Calculated properties

formula & system & functional & remark & result \\
\hline
a Si vacancy near the interface of nitrided SiO2 on the polar faces of 4H-SiC & 3.8 Å into the 4H-SiC from interface 2, the C face, (000-1), of 4H-SiC against nitrided SiO2, at a site bonded to 4 C & HSE06 & one site in one model; this method missed its lab check & isotropic C-13 hyperfine coupling of the atom with the most spin (charge state -3) 131.1 MHz \\
C replacing O, plus added H, near the interface of an amorphous HfO₂ layer on amorphous InGaZnO₄ & distance from interface 1 into the amorphous InGaZnO₄: 3.1 Å & HSE06 & one site in one model; the passivant doesn't stay bonded at the defect; its depth differs with its charge; this method missed its lab check & isotropic C-13 hyperfine coupling of the atom with the most spin (charge state +6) 493.4 MHz \\